Calculated properties

We ran r2SCAN on a Zn atom (bonded to 4 O; 3.59 Å from the defect) at interstitial H (charge -1; as a hydroxyl; nearest metals Ga at 2.5 Å, In at 2.6 Å, In at 2.8 Å, In at 2.8 Å and In at 3.1 Å) in amorphous InGaZnO4 of low density (5.24 g/cm³) (remark: not checked against measurements; a learned potential made the glass; metals trap two of the electrons, and in HSE06 such forms are almost never as stable as charge +1; without the cell's charged background, about 0.2 eV higher per unit of positive charge; with the core hole its sign may differ) and found that its initial-state Zn 1s core-level binding energy shift relative to the Zn average in the defect-free film is 0.17 eV and its initial-state zinc 1s core-electron binding energy minus that of the same atom without the defect is -0.13 eV.